Calculated properties

crystal, symmetry, method, DOS(E_F) [per eV per atom]
monoclinic NbFePt3, #15, DFT (r2SCAN), 0.57